crystal & case & method & remark & reaction energy for dissociation at 0 K [eV] \\
\hline
gas-phase dissociation P(NEtMe)2(OH)⁺ → P(NEtMe)(OH) + NEtMe⁺ (rearranged) & - & ωB97M-V//ωB97X-D3(BJ) & not checked against measurements & 1.08 \\
gas-phase dissociation Sc(NEtMe)2(OH)⁻ → Sc(NEtMe)(OH)⁻ (rearranged) + NEtMe & - & ωB97M-V//ωB97X-D3(BJ) & not checked against measurements & 3.23 \\
gas-phase dissociation Te(NH2)(OtBu)⁺ → Te(OtBu) + NH2⁺ & - & ωB97M-V//ωB97X-D3(BJ) & not checked against measurements & 5.90 \\
gas-phase dissociation Si(allyl)(OMe)3⁺ → Si(allyl)(OMe)2 + OCH3⁺ (rearranged) & - & ωB97M-V//ωB97X-D3(BJ) & not checked against measurements & 3.93 \\
the gas-phase dissociation Y(NMe2)2(OH)⁺ → Y(NMe2)2⁺ + OH & - & ωB97M-V//ωB97X-D3(BJ) & not checked against measurements & 3.64 \\
the gas-phase dissociation RhCp(NCMe)⁺ (rearranged) → Rh(NCMe) + Cp⁺ & NCMe: acetonitrile & ωB97M-V//ωB97X-D3(BJ) & not checked against measurements & 5.79 \\
gas-phase dissociation Pt(C2Me2)(CO)2⁻ → Pt(CO)2⁻ + MeC≡CMe & C2Me2: 2-butyne & ωB97M-V//ωB97X-D3(BJ) & not checked against measurements; more diffuse functions might bind the anion more; the ion is at best metastable & 0.39 \\
gas-phase dissociation WHEt5⁻ (rearranged) → WHEt4⁻ (rearranged) + C2H5 & - & ωB97M-V//ωB97X-D3(BJ) & not checked against measurements; a ground state's spin is unsure & 1.99 \\
gas-phase dissociation Ge(Me-amd)2⁺ → Ge(Me-amd) + Me-amd⁺ (rearranged) & Me-amd: N,N'-dimethylacetamidinato & ωB97M-V//ωB97X-D3(BJ) & not checked against measurements & 4.87 \\
gas-phase dissociation Ti(NMe2)3(OSiH3)⁺ → Ti(NMe2)3 + SiH3O⁺ (rearranged) & - & ωB97M-V//ωB97X-D3(BJ) & not checked against measurements & 4.31 \\
the gas-phase dissociation Mg(OH)(acac)⁻ → Mg(OH) + acac⁻ & acac: acetylacetonato & ωB97M-V//ωB97X-D3(BJ) & not checked against measurements & 2.74 \\
breakup of free Cr(CO)$_{5}$(PF$_{3}$)⁺ into the CO⁺ fragment ion and its neutral partner Cr(CO)$_{4}$(PF$_{3}$) & - & ωB97M-V//ωB97X-D3(BJ) & not checked against measurements; far from the other functionals; the double hybrid and the other functionals disagree & 8.06 \\